Simulation summary

Formula & Method & Remark & Valence offset (film less substrate) [eV] & Conduction offset (film less substrate) [eV] \\
\hline
tetragonal InGaP2(001) [zincblende (100)] on a tetragonal CdSnP2(100) substrate, fit 4 & r²SCAN+rVV10 with HSE06 band edges & not checked against measurements & -0.02 & 0.56 \\
rhombohedral PrAlO3(11-20) on a monoclinic SrBi2O4(100) substrate & r²SCAN+rVV10 with HSE06 band edges & 4f levels left out & -1.55 & 0.36 \\